First-principles data

We ran rev-vdW-DF2 on a sheet of Sb4Se3Te3 (C2/m) (1 layer) and found that its CBM depth below vacuum is 4.76 eV.
When elemental silver (Ag) is calculated with optB88-vdW (remark: doubtful), the density of states within about 0.4 eV of the Fermi energy is 0.325 states/eV per atom.